compound & space group & functional & remark & result \\
\hline
C11H18INO6 & No. 4 & r²SCAN+rVV10 & - & energy above the hull (EAH) 214 meV atom⁻¹; E_coh 4.46 eV/atom; density 1.85 g/cm^3; spin-orbit-corrected formation energy per atom -0.403 eV/atom \\
Au2 Co1 La4 & No. 12 & DFT-r2SCAN & metallic, and in good metals electrons carry most of the heat & B/G 3.88; speed of longitudinal sound waves 2.74 km/s; transverse elastic wave velocity vt 1.20 km/s; average elastic wave velocity vm 1.35 km/s; θ_Debye 131 K; minimum lattice contribution to the thermal conductivity 0.30 W/m-K \\
K2CaMnCl6 & R-3 & r²SCAN with spin–orbit coupling & - & magnetic anisotropy energy density -0.017 MJ/m³; MAE -0.028 meV per magnetic atom \\
SrRu2GeN & Cmcm & DFT-r2SCAN & - & real part ε1 of the complex permittivity for 633 nm light 2.4; dielectric loss factor ε″ at 633 nm wavelength 22 \\
Cd3 La4 Li1 & No. 139 & DFT-r2SCAN & - & real part ε1 of the complex permittivity for 633 nm light -5.6; dielectric loss factor ε″ at 633 nm wavelength 15 \\
F9 Fe2 K3 Zn1 & No. 5 & r²SCAN+U & - & electron effective mass mn* (density of states) 0.52 mₑ; effective density of states in the conduction band at 300 K 9.3e+18 cm^-3; spacing of the two lowest conduction bands in the spin channel of the CBM 0.46 eV; mh* (DOS) 36 mₑ; effective valence band density of states (300 K) 5.5e+21 cm^-3; spacing between the uppermost valence band and the next one of like spin 1.71 eV \\
K3Tl3PtO8 & R-3m & DFT-r2SCAN & - & VB1–VB2 splitting 0.00 eV \\
Hf2ZrZnN & Cmcm & DFT-r2SCAN & - & nearest-neighbour Hf–N distance 2.24 Å; nearest-neighbour Zr–N distance 2.28 Å; nearest-neighbour Zr–Zn distance 2.79 Å \\
In1 Se4 Ta2 & No. 44 & r²SCAN+rVV10 & - & unscreened plasma energy of the conduction electrons 2.17 eV; lowest principal unscreened plasma frequency 0.45 eV; lowest-energy plasmon 19.37 eV; solar absorptance of an opaque sample 67 %; T_vis of a 10 nm film 49 %; hyperbolic window width 0.29 eV \\
Ga1 Ir2 Si1 Sr1 & No. 129 & DFT-r2SCAN & - & second-order elastic constant C11 224 GPa; second-order elastic constant C12 102 GPa; second-order elastic constant C13 111 GPa; second-order elastic constant C33 213 GPa; second-order elastic constant C44 62.6 GPa; second-order elastic constant C66 77.8 GPa \\
Ni5Zn & P-62m & DFT-r2SCAN & - & nearest-neighbour spacing d(Ni–Ni) 2.45 Å; nearest-neighbour Ni–Zn distance 2.48 Å \\
Li1 S2 Si1 & No. 10 & DFT-HSE06 & - & theoretical smallest valence-to-conduction band separation at the same k-point 2.92 eV; theoretical fundamental gap including spin–orbit effects 2.92 eV \\
ordered GeTe0.5S0.5 & No. 11 & r²SCAN shifted to the HSE06 gap & - & refractive index for 589 nm light polarised at an angle of 4° to the a-axis 2.22; refractive index at 589 nm nearly normal to the ab plane 4.67; refractive index n along [010] at λ = 589 nm 5.52 \\
cubic CsMgPO4·6H2O & - & DFT-r2SCAN & - & enthalpy of formation -1.53 eV/atom \\
Ag1 Br6 In1 Rb1 & No. 5 & r²SCAN+rVV10 & - & theoretical band gap 0.44 eV \\
In7 Ir2 Y1 & No. 139 & DFT-r2SCAN & - & nearest-neighbour Ir–In distance 2.68 Å; nearest-neighbour Y–In distance 3.23 Å \\
Gd2 O5 Pd1 Sr1 & No. 127 & DFT-r2SCAN & - & principal EFG component Vzz at the Sr site -2.76 ×10²¹ V/m²; EFG asymmetry (Sr) 0.00; magnitude of the Sr quadrupole coupling constant 20.4 MHz; Sr NQR frequency ν_NQR (highest line) 3.39 MHz; principal EFG component Vzz at the Gd site 8.34 ×10²¹ V/m²; EFG asymmetry (Gd) 0.60 \\
Bi1 P1 Si1 & No. 9 & r²SCAN+rVV10 & - & 400–700 nm absorption cross section per volume of a sphere in water in the small-particle limit 10 μm²/μm³; 700–1350 nm absorption cross section per volume of a sphere in water in the small-particle limit 11 μm²/μm³ \\
Br8 K1 Na1 Np2 & No. 2 & r²SCAN+rVV10 & - & conduction-band effective mass 27.00 mₑ \\
Ge4 Ir3 La2 Ru1 & No. 115 & DFT-r2SCAN & - & nearest-neighbour Ir–Ge distance 2.49 Å; nearest-neighbour Ru–Ge distance 2.49 Å; nearest-neighbour La–Ge distance 3.29 Å \\
KSn4(PO4)3 & R3c & r²SCAN shifted to the HSE06 gap & - & direct absorption edge (α = 1 μm⁻¹) 4.83 eV; theoretical excess of the optical onset over the energy gap 0.03 eV; direct absorption edge (α = 10 μm⁻¹) 4.97 eV; 589 nm absorption coefficient due to k-conserving transitions 0.00 per μm; ideal solar cell efficiency η (thickness L = 0.5 μm, direct absorption) 0.0 % \\
Ti2NbAlB8 & P6/mmm & DFT-r2SCAN & - & density of states at the Fermi energy 0.22 per eV per atom \\
As2 Ra1 U1 & No. 166 & r²SCAN+rVV10 & - & volume per atom 31.5 Å3/atom \\
As1 Ni4 Sb3 Sr2 & No. 115 & DFT-r2SCAN & - & unscreened plasma energy of the conduction electrons 3.86 eV; lowest principal unscreened plasma frequency 2.45 eV; lowest-energy plasmon 14.79 eV; plasmonic FOM (−Re ε/Im ε) at 633 nm 0.36; solar absorptance of an opaque sample 44 %; T_vis of a 10 nm film 50 % \\